We ran MACE-MPA-0 (machine-learned potential) on Sr4CaO5 (space group I4/m) and found that its elastic constant C44 is 56.62 GPa, its Poisson's ratio (Hill average) is 0.226, its longitudinal speed of sound in a polycrystal is 5.995 km/s, its transverse speed of sound in a polycrystal is 3.566 km/s and its elastic Debye temperature is 458.2 K.
When RuCoAg2Al6 (space group P3m1) (-3.6% biaxial strain in the (10-10) plane) is calculated with r2SCAN+rVV10+SOC, the theoretical band gap is 0.00 eV.
When Cs2AuCuTe2 (space group C2/m) is calculated with B3LYP, the theoretical smallest direct gap is 2.954 eV.
We ran r2SCAN+D3(BJ) on Bi4SeSTe4 (space group Pm) and found that its volume is 32.5 Å³ per atom.
We ran r2SCAN+SOC on Ba6MgCu (space group I4/mmm) and found that its volume is 50.5 Å³ per atom.
When β-Co2P2O7 is calculated with DFT (LDA), the magnetic moment is 0.55 μB per atom.
When CoPt6In (space group P4/mmm) (biaxially strained by +1% in the (001) plane) is calculated with DFT-PBEsol (remark: not the ground state), the strain normal to the (001) plane is -1.329 %.
When C2HgN2 (space group I-42d) (at 4 GPa) is calculated with rev-vdW-DF2, the electron effective mass is 1.10 electron masses.
We ran DFT-PBEsol on Sc4CoCu3 (space group P4/mmm) and found that its lattice constant a is 3.162 Å, its lattice constant c is 12.88 Å, its density is 5.540 g/cm³, its mean distance to the nearest neighbour is 2.742 Å, its shortest distance from Co to its first shell of neighbours is 2.695 Å and its longest distance from Co to its first shell of neighbours is 2.695 Å.
We ran SCAN+rVV10 on KMnCl3 (space group Pm-3m) (-3% biaxial strain in the (111) plane, other dimensions held) and found that its largest spin moment on one atom is 4.427 μB. In experiments on unstrained KMnCl3 (orthorhombic, Pnma), the ordered moment is 3.78 μB (for Mn, 1.4 K).
When Si4H11NO2Te (space group Pmn21) is calculated with TASK, the electron effective mass is 2.26 electron masses.
When Sc2Ru4GaSn (space group P4/mmm) is calculated with PBEsol+DMFT, the largest lasting moment of a d shell in the paramagnet is 0.148 μB, the largest instantaneous moment of a d shell is 1.459 μB and the mass enhancement of the quasiparticles is 1.186.
When MnRuGe (space group P6_3/mmc) is calculated with DFT (LDA), the lowest optical phonon at the zone centre (negative if imaginary) is -100.8 cm⁻¹.
We ran DFT-PBEsol on BaCa3Ge4O12 (space group Pm) (biaxially strained by -2.4% in the (100) plane) and found that its electron effective mass is 0.40 electron masses.
We ran PET-MAD-S 1.6 (machine-learned potential) on Ga8Si3GeO4 (space group C2) (+3% biaxial (100) strain at constant perpendicular cell length) and found that its energy relative to the unstrained cell is 19.02 meV/atom and its mean in-plane stress, positive in tension is 5.793 GPa.
We ran rMS-RPBEl on UPtP2 (space group P4/nmm) and found that its magnetic moment is 0.16 μB per atom.
We ran DFT-HSE06 on MgPd2Ga (space group Fm-3m) and found that its elastic constant C44 is 65.55 GPa and its Poisson's ratio (Hill average) is 0.385.
We ran DFT-r2SCAN on MgIrNiIn (space group F-43m) and found that its density of states within about 0.2 eV of the Fermi level is 0.462 states/eV per atom, its mean Fermi velocity is 5.147 10⁵ m/s, its shear modulus (Hill average) is 36.64 GPa, its Young's modulus (Hill average) is 101.8 GPa, its elastic constant C11 is 161.2 GPa and its elastic constant C12 is 147.8 GPa.
We ran SevenNet-0 (machine-learned potential) on InTlH6 (space group Fm-3m) and found that its shear modulus (Hill average) is 17.24 GPa, its Young's modulus (Hill average) is 46.51 GPa, its Poisson's ratio (Hill average) is 0.348, its longitudinal speed of sound in a polycrystal is 3.969 km/s, its transverse speed of sound in a polycrystal is 1.914 km/s and its elastic Debye temperature is 263.6 K.
When Zr4CoGa (space group P4/mcc) is calculated with DFT-PBEsol, the density of states within about 0.4 eV of the Fermi level is 1.255 states/eV per atom.
We ran DFT-PBEsol on Ag2SnGeSi2P6 (space group P1) (P1 order with 50% unlike pairs) and found that its density of states within about 0.4 eV of the Fermi level is 0.132 states/eV per atom and its energy relative to the P1 order with 71% unlike pairs is -1.449 meV/atom.
When ScAuHg (space group P4/mmm) (with the lattice vectors of ScAuAg) is calculated with optB88-vdW, the density of states within about 0.2 eV of the Fermi level is 0.478 states/eV per atom.
We ran BEEF-vdW on AgCuIn2 (space group P-6m2) (remark: doubtful) and found that its mean Fermi velocity is 9.703 10⁵ m/s.
When Ni2Cu2Al3 (space group I4mm) (biaxially strained by +1.2% in the (001) plane) is calculated with DFT-r2SCAN, the lattice constant a is 2.955 Å, the lattice constant c is 19.47 Å, the density is 6.357 g/cm³, the mean distance to the nearest neighbour is 2.483 Å, the shortest distance from Al to its first shell of neighbours is 2.425 Å and the longest distance from Al to its first shell of neighbours is 2.997 Å.